DFT results

We ran rev-vdW-DF2 on the band of the O-C stretch of CH2 bonded to C and O (mixed with the C-C stretch of CH3 bonded to C; one mode per cell) at the reacting site after the step O-H* + SiMe3(OEt) → O-SiMe2(OEt)* + CH4 on amorphous SiO2 slab bearing 4.1 OH per square nanometer of surface (1.5 nm² surface cell) (remark: such values missed their lab check in r2SCAN+rVV10; one small patch, and a learned potential made the glass; the product may have lower forms) and found that its ν̃_harm is 1017 1/cm. We ran r2SCAN+rVV10 on the band of the C-H stretch of CH3 bonded to O (the 3rd highest in wavenumber of 3 such; one mode per cell) at the reacting site before the step OMe* + H* → MeOH (earlier: MeOH dissociates at a bond to H) on Ir(111) with no preadsorbed species (1.0 nm² surface cell) (remark: such values missed their lab check in r2SCAN+rVV10) and found that its ν̃_harm is 2798 1/cm, its anharmonic wavenumber estimated from a Morse potential is 2646 1/cm and its harmonic band position after H → D exchange is 2013 1/cm. We ran r2SCAN+rVV10 on the band of the symmetric N-C stretch of CH3 bonded to N (3 modes per cell) at the reacting site after the step N-H* + Hf(NMe2)4 → N-Hf(NMe2)3* + HNMe2 on β-Si3N4(10-10) with 4.5 NH2 and 4.5 NH per nm² (1.3 nm² cell) (remark: such values missed their lab check in r2SCAN+rVV10; the product may have lower forms) and found that its ω_harm (intensity-weighted mean) is 971 1/cm and its harmonic band position after H → D exchange is 837 1/cm. When the band of the antisymmetric Si-C stretch of CH3 bonded to Si (mixed with the rock of CH3 bonded to Si; N-Si stretch of Si bonded to three C and N; the higher in wavenumber of 2 such; one mode per cell) at the reacting site after the step SiMe3Cl → SiMe3* + Cl* on bare (100) surface of TiN (1.2 nm² surface cell) is calculated with r2SCAN+rVV10 (remark: such values missed their lab check in r2SCAN+rVV10; the product may have lower forms), the ν̃_harm is 738 1/cm. When the band of the skeletal bend at N bonded to two C and Si (the highest in wavenumber of 3 such; one mode per cell) at the reacting site before the step O-SiH2(NEt2)* + H2O → O-SiH2(OH)* + HNEt2 (earlier: SiH2(NEt2)2 binds at O-H and loses NEt2 as HNEt2) on amorphous InGaZnO4 slab bearing 6.9 OH per square nanometer of surface (1.2 nm² surface cell) is calculated with PBEsol (remark: such values missed their lab check in r2SCAN+rVV10; one small patch, and a learned potential made the glass), the ν̃_harm is 484 1/cm. When the band of the bend of OH bonded to two Hf (the highest in wavenumber of 5 such; 3 modes per cell) at the reacting site before the step O-H* + HfCl4 → O-HfCl3* + HCl on hydroxylated m-HfO2(001) surface at a bridging OH coverage of 7.6 nm⁻² (1.1 nm² surface cell) is calculated with r2SCAN+rVV10 (remark: such values missed their lab check in r2SCAN+rVV10), the ω_harm (intensity-weighted mean) is 1107 1/cm and the harmonic band position after H → D exchange is 802 1/cm. When a defect pair of Si at the As position and an As monovacancy in gallium(III) arsenide (charge +2, Cs symmetry, local vibrational mode: the 3rd highest of 3, mainly a stretch of Ga-Si) is calculated with HSE06 at r2SCAN's lattice, the ω_harm (64-site cell, 1 k-point) is 348 1/cm. When a defect pair of N at the O position and Zr at the Sc position in bixbyite scandium(III) oxide (charge -2, C1 symmetry, local vibrational mode: the only one) is calculated with PBEsol at r2SCAN's lattice (remark: its lab check passed, but had no case like this; may lie within the host's longitudinal optical band), the ν_harm is 695 1/cm. We ran r2SCAN+rVV10 on the band of the Si-C stretch of CH3 bonded to Si (the lower in wavenumber of 2 such; one mode per cell) at the reacting site after the step SiMe3* → SiMe2* + Me* (earlier: SiMe3(NMe2) dissociates at its bond to NMe2) on Ru(0001) with no preadsorbed species (1.0 nm² surface cell) (remark: such values missed their lab check in r2SCAN+rVV10; the product may have lower forms) and found that its ν̃_harm is 601 1/cm and its harmonic band position after H → D exchange is 565 1/cm. When Cd on In's site next to P on In's site in zinc-blende InP (F-43m) (charge +1, Cs symmetry, local vibrational mode: the 2nd highest of 9 found about its light atoms) is calculated with r2SCAN (remark: further local modes may be missing), the ν_harm is 377 1/cm and the ω_harm (64-site cell, 1 k-point) is 376 1/cm. When the band of the Si-O stretch of O bonded to Mo and Si (mixed with the Mo-O stretch of O bonded to Mo and Si; one mode per cell) at the reacting site after the step O-H* + MoO2Cl2 → O-MoO2Cl* + HCl on Si(100)-(2×1), with one OH and one H on each dimer, and every OH on the same side of the row (1.2 nm² cell) is calculated with PBEsol (remark: the product may have lower forms), the ν̃_harm is 848 1/cm. We ran PBEsol at r2SCAN's lattice on a defect pair of C at the Al position and Si at the Al position in α-aluminium oxide (charge -1, C1 symmetry, local vibrational mode: the 2nd highest of 5) (remark: its lab check passed, but had no case like this) and found that its ν_harm is 1037 1/cm. When H in an interstitial position in hexagonal lanthanum(III) oxide (P-3m1) (charge -1, D3d symmetry, local vibrational mode: the 3rd highest of 3, mostly of atoms other than the defect's H) is calculated with r2SCAN (remark: its lab check passed, but had no case like this; may lie within the host's longitudinal optical band), the ν_harm is 562 1/cm and the ω_harm (70-site cell, 1 k-point) is 570 1/cm. We ran PBEsol at r2SCAN's lattice on a defect pair of B at the Al position and Ga at the Al position in aluminium nitride (charge +1, C1 symmetry, local vibrational mode: the highest of 2) and found that its ν_harm is 965 1/cm.